DFT results

[r²SCAN] gadolinium niobate (I4₁/amd) (remark: without LO-TO splitting): highest zone-center phonon frequency = 899 cm⁻¹
[vdW-DF2] Ba2PbGe (C2): density of states within about 0.4 eV of the Fermi level = 0.483 states/eV per atom
[r²SCAN] Br₃Cs₂IRb₂ (Cmmm): mean electronic relative permittivity = 2.483, long-wavelength refractive index (mean over directions) = 1.576
[PBEsol] LaO₆PbSb (P312), external pressure of 15 GPa: calculated band gap = 2.48 eV